Task: estimate the rev-vdW-DF2 result for the reaction Mo(N(CH3)2)4* → Mo(N(CH3)2)3* + N(CH3)2* on Si-terminated tetragonal MoSi2(112) precovered with 1.2 N(CH3)2 per nm² (1.65 nm² cell) (remark: the saddle has no imaginary mode on a rigid slab; the barrier may be too low, as DFT didn't follow the whole path).
Answer: Mo-N separation at the saddle point for the dissociating bond 2.96 angstrom, q_Bader(ads) at the TS -0.77 e and ZPE correction to the forward barrier -0.02 eV